Calculated properties

## Rb3RhCl6 in P-3m1, No. 164
PBEsol results
K0: 9 GPa

## BaIr2 in P4332, neutral O interstitial, 24-atom cell
r2SCAN results
density of states within about 0.4 eV of the Fermi energy: 0.562 states/eV per atom